Calculated properties

When intermetallic La$_3$Cu$_2$Al$_3$ (P2$_1$/m, No. 11) is calculated with r2SCAN meta-GGA, the density of states N(E) averaged over approximately E$_F$ ± 0.4 eV is 0.682 states/eV per atom.
When intermetallic BaCa$_2$LaCu (P4/mmm, No. 123) is calculated with DFT (PBEsol), the density of states N(E) averaged over approximately E$_F$ ± 0.4 eV is 1.154 states/eV per atom.
We ran DFT (PBEsol) on B substituting for N in delta-WN (P-6m2) (5.56% B) and found that its density of states N(E) averaged over approximately E$_F$ ± 0.4 eV is 0.468 states/eV per atom.
When a Cl$_{Se}$ center in TaMo$_3$S$_6$Se$_2$ (P$\bar{6}$m2, No. 187) (1 out of 8) is calculated with optB88-vdW, the density of states N(E) averaged over approximately E$_F$ ± 0.4 eV is 0.160 states/eV per atom.
We ran DFT (PBEsol) on a neutral V$_{Pt}$ center (11-fold site) in Pt$_5$NiGeSi$_2$ (Cm, No. 8) (calculated in a cell of 27 atoms) and found that its density of states N(E) averaged over approximately E$_F$ ± 0.4 eV is 0.274 states/eV per atom.
We ran r2SCAN+SOC on the calcium palladium rhodium germanide CaPdRhGe$_2$ (I$\bar{4}$m2, No. 119) and found that its density of states N(E) averaged over approximately E$_F$ ± 0.4 eV is 0.509 states/eV per atom.
When a neutral V$_{Hf}$ center in hafnium ruthenium silicide Hf$_2$RuSi$_2$ (P4/mbm, No. 127) (calculated in a cell of 30 atoms) is calculated with HSE06 hybrid DFT, the density of states N(E) averaged over approximately E$_F$ ± 0.4 eV is 0.301 states/eV per atom.
When a Ta$_{Nb}$ center (next to 3 Hf, 3 Mo and 6 Nb) in hafnium niobium molybdenum carbide Hf$_3$Nb$_2$Mo$_3$C$_4$ (P3m1, No. 156) (25% Ta doping) is calculated with HSE06 hybrid DFT, the density of states N(E) averaged over approximately E$_F$ ± 0.4 eV is 0.530 states/eV per atom.
We ran r2SCAN meta-GGA on a neutral V$_{Sn}$ center in intermetallic La$_4$Sn$_3$ (I$\bar{4}$3d, No. 220) (calculated in a cell of 28 atoms) and found that its density of states N(E) averaged over approximately E$_F$ ± 0.4 eV is 0.795 states/eV per atom.
We ran HISS on a neutral V$_{Ag}$ center (site 1 of 3) in intermetallic AgCu$_2$ (Cm, No. 8) (calculated in a cell of 36 atoms) and found that its density of states N(E) averaged over approximately E$_F$ ± 0.4 eV is 0.221 states/eV per atom.
We ran vdW-DF3-opt2 on intermetallic HfTa$_2$Cr$_8$Al (P3m1, No. 156) and found that its density of states N(E) averaged over approximately E$_F$ ± 0.4 eV is 0.817 states/eV per atom.
We ran DFT (PBEsol) on Al substituting for Sb (site 1 of 2) in Ca8BiSb5 (I-4) (1 in 10) and found that its density of states N(E) averaged over approximately E$_F$ ± 0.4 eV is 0.397 states/eV per atom.
We ran r2SCAN meta-GGA on a Te$_{As}$ center (6-fold site) in tungsten diarsenide (C2/m, No. 12) (1 out of 24) and found that its density of states N(E) averaged over approximately E$_F$ ± 0.4 eV is 0.399 states/eV per atom.
We ran r2SCAN+SOC on a Pt$_{Ti}$ center in AlB2-type titanium diboride (1 out of 8) and found that its density of states N(E) averaged over approximately E$_F$ ± 0.4 eV is 0.185 states/eV per atom.
We ran HSE06 hybrid DFT on the yttrium cobalt aluminum germanide Y$_2$Co$_3$AlGe$_4$ (P$\bar{4}$m2, No. 115) and found that its density of states N(E) averaged over approximately E$_F$ ± 0.4 eV is 0.321 states/eV per atom, its spin polarisation near the Fermi level is -7.04 % and its maximum site-projected spin moment is 1.694 μ_B.
We ran vdW-DF on a neutral B interstitial in Pd3Sb2S2 (I213) (28-atom cell) (remark: doubtful: the cells may differ in a second way, such as a distortion that only some of them made, so their differences needn't come from the stated change) and found that its density of states N(E) averaged over approximately E$_F$ ± 0.4 eV is 0.351 states/eV per atom.
We ran HSE12s on ordered SnS$_{0.75}$Se$_{0.75}$Te$_{0.5}$ (Pm, No. 6) and found that its density of states N(E) averaged over approximately E$_F$ ± 0.4 eV is 0.142 states/eV per atom.
We ran r2SCAN meta-GGA on a neutral V$_{N}$ center in lanthanum yttrium gallium nitride La$_2$YGaN (P4/mmm, No. 123) (calculated in a cell of 30 atoms) and found that its density of states N(E) averaged over approximately E$_F$ ± 0.4 eV is 0.612 states/eV per atom.
When an In$_{Ag}$ center (site 1 of 7) in intermetallic NiAg$_{11}$Sn$_4$ (Pmm2, No. 25) (1 out of 22) is calculated with DFT (PBEsol), the density of states N(E) averaged over approximately E$_F$ ± 0.4 eV is 0.334 states/eV per atom.
When a neutral V$_{Sr}$ center (15-fold site) in intermetallic Sr$_4$Ca$_3$Au$_2$ (C2/m, No. 12) (calculated in a cell of 27 atoms) is calculated with r2SCAN meta-GGA, the density of states N(E) averaged over approximately E$_F$ ± 0.4 eV is 0.878 states/eV per atom.
When a Ni$_{Pt}$ center (next to 2 Pt, 4 Si, 4 Ti and 2 Zr) in ordered Zr$_{0.5}$Ti$_{0.5}$PtSi (Pmc2$_1$, No. 26) (1 out of 8) is calculated with r2SCAN meta-GGA (remark: doubtful: the average over energy may be far from the value at the Fermi level itself, and can even change the other way), the density of states N(E) averaged over approximately E$_F$ ± 0.4 eV is 0.342 states/eV per atom.
We ran HSE06 hybrid DFT on an Ag$_{Cu}$ center in intermetallic Hf$_6$PdCu (C2/m, No. 12) (1 out of 4) and found that its density of states N(E) averaged over approximately E$_F$ ± 0.4 eV is 0.724 states/eV per atom.
When the barium zirconium tantalum oxide Ba$_2$ZrTaO$_6$ (Fm$\bar{3}$m, No. 225) is calculated with HSE06 hybrid DFT, the density of states N(E) averaged over approximately E$_F$ ± 0.4 eV is 0.177 states/eV per atom, the Voigt–Reuss–Hill shear modulus is 94.02 GPa, the VRH Young's modulus is 240.0 GPa, the ω$_{max}$(Γ) of the simulation cell is 765.8 cm-1, the mixing enthalpy with respect to Pm$\bar{3}$m BaTaO$_3$ and Pm$\bar{3}$m BaZrO$_3$ is 1.431 meV atom⁻¹ and the ν (Hill average) is 0.276.
When Sc$_4$P$_3$Te (P6$_3$/mmc, No. 194) is calculated with DFT (PBEsol), the density of states N(E) averaged over approximately E$_F$ ± 0.4 eV is 0.256 states/eV per atom, the Voigt–Reuss–Hill shear modulus is 62.39 GPa, the VRH Young's modulus is 153.6 GPa, the elastic stiffness c11 is 167.6 GPa, the elastic stiffness c12 is 55.06 GPa and the elastic stiffness c13 is 63.87 GPa.
We ran r2SCAN+D4 on a neutral Si vacancy (site 2 of 4) in Sr4Zn2AlSi5 (P-6m2) (36-atom cell) and found that its density of states N(E) averaged over approximately E$_F$ ± 0.4 eV is 0.303 states/eV per atom.
We ran r2SCAN meta-GGA on a Sb$_{Pb}$ center in lead titanium niobium oxide Pb$_2$TiNbO$_6$ (P4/mmm, No. 123) (1 out of 8) and found that its density of states N(E) averaged over approximately E$_F$ ± 0.4 eV is 0.325 states/eV per atom.
When ordered Ta$_{0.75}$Nb$_{0.25}$Zn$_3$ (P$\bar{6}$m2, No. 187) is calculated with DFT (PBEsol), the density of states N(E) averaged over approximately E$_F$ ± 0.4 eV is 0.527 states/eV per atom, the ω$_{max}$(Γ) of the simulation cell is 232.1 cm-1 and the mixing enthalpy with respect to P$\bar{6}$m2 TaZn$_3$ and P$\bar{6}$m2 NbZn$_3$ is 1.257 meV atom⁻¹.
When the niobium iron germanide NbFeGe (Pnma, No. 62) is calculated with vdW-DF, the density of states N(E) averaged over approximately E$_F$ ± 0.4 eV is 0.782 states/eV per atom.
When CuIn2S2Se2 (C2) is calculated with DFT (PBEsol), the density of states N(E) averaged over approximately E$_F$ ± 0.4 eV is 0.604 states/eV per atom.
We ran OFR2 on Pb substituting for Ge in β-MoGe2 (I4/mmm) (1 in 18) (remark: doubtful: the average over energy may be far from the value at the Fermi level itself, and can even change the other way) and found that its density of states N(E) averaged over approximately E$_F$ ± 0.4 eV is 0.251 states/eV per atom.
When a neutral V$_{Cu}$ center (site 3 of 3) in intermetallic Pd$_3$Cu$_5$ (Cmmm, No. 65) (calculated in a cell of 32 atoms) is calculated with SG4, the density of states N(E) averaged over approximately E$_F$ ± 0.4 eV is 0.608 states/eV per atom.
We ran BEEF-vdW on Bi substituting for Sb in FrPbSb (C2/m) (1 in 12) and found that its density of states N(E) averaged over approximately E$_F$ ± 0.4 eV is 0.226 states/eV per atom.